mercury sulfide HgS (space group P6<sub>3</sub>/mmc) by DFT (LDA) (remark: doubtful: it includes the strain energy of another functional's geometry) -> relative energy E<sub>rel</sub> (reference: P3221 structure) 179.1 meV atom⁻¹